First-principles data

LiDyS2 (space group R-3m) was studied in vdW-DF3-opt2, where its mass per unit volume equals 4.89 g/cm³ and its energy relative to the most stable decomposition products equals -33 meV atom⁻¹.
Within r2SCAN meta-GGA, Gd3Pt5Se (space group I4/mmm) is found to have a mean atomic volume of 20 Å³/atom.